Simulation summary

Formula & Space group & Functional & Result \\
\hline
Y$_{4}$CTe$_{2}$Se & P2/m, no. 10 & r²SCAN & calculated band-gap energy (incl. SOC) 0.00 eV \\
AlZn$_{3}$Ba$_{2}$ & Cm, no. 8 & r²SCAN & bandwidth of hyperbolic dispersion 0.00 eV; avg. Im ε$_{inter}$ for λ from 800 to 2500 nm 35 \\